Computed values

1. monoclinic CoGe (C2/m): DFT (r2SCAN) formation energy -0.05 eV/atom
2. Cr6C2N (P-31m): DFT (r2SCAN) formation energy -0.12 eV/atom